{"formula": "Mn3Fe4Co", "sg": "P2/m", "case": "at 20 GPa", "xc": "BEEF-vdW", "density of states within about 0.2 eV of the Fermi level [states/eV per atom]": 1.407, "spin polarisation near the Fermi level [%]": 26.76, "largest spin moment on one atom [μB]": 2.064}